Calculated properties

HSE06@PBE gives a sheet of HgSbSeS2 (+1.6% biaxial strain in its plane) an EA of 4.53 eV.
LDA gives a 2D sheet of ordered GeS0.5Se0.5 an EA of 3.49 eV.
WC gives a sheet of Bi3AsSe3Te3 an EA of 4.85 eV.
PBE+D4 gives a 2D sheet of Bi2InS6Sb (remark: doubtful) an EA of 5.06 eV.
PBEsol gives a 2D sheet of Ga6SSe5 (remark: doubtful) an EA of 3.74 eV.
PBE predicts that a 2D sheet of GeSe has an EA of 4.19 eV.
PBEsol+D3(BJ) predicts that a 2D sheet of InS (uniaxial strain of +1.6% in the sheet plane, transverse to the shortest primitive vector) has an EA of 4.68 eV.
HSE06@PBE predicts that a 2D sheet of In4S2SeTe (remark: doubtful) has an EA of 3.98 eV.
HSE06@PBE gives a 2D sheet of Bi2Se2Te (biaxial in-plane strain ε = +1.5%) an EA of 4.86 eV.
PBEsol predicts that a sheet of AlBAs2 has an EA of 3.72 eV.
PBE gives a 2D sheet of BiGeInTe4 (remark: doubtful) an EA of 5.11 eV.
PBE predicts that a sheet of YLuCl6 (+1.5% biaxial strain in its plane) has an EA of 3.12 eV.
PW91 predicts that a sheet of SnZnSSe (+2% uniaxial strain in its plane, at right angles to a shortest lattice vector) (remark: doubtful) has an EA of 4.72 eV.
LDA predicts that a 2D sheet of AsSSbTe2 (remark: doubtful) has an EA of 5.07 eV.
LDA gives a 2D sheet of BrI7Pb2Sn2 (biaxial in-plane strain ε = +2%) (remark: doubtful) an EA of 4.56 eV.
PBEsol predicts that a 2D sheet of ordered MoS0.5Se1.5 (uniaxial strain of -1% in the sheet plane, transverse to the shortest primitive vector) (remark: doubtful) has an EA of 3.71 eV.